formula  symmetry  functional  result
Ti5NiBSi2  No. 38  PBEsol  avg. distance from Ni to its 2 NNs 2.112 Å
FeNi2C  No. 9  PBEsol  avg. distance from Ni to its 2 NNs 1.874 Å; avg. distance from Fe to its 2 NNs 1.866 Å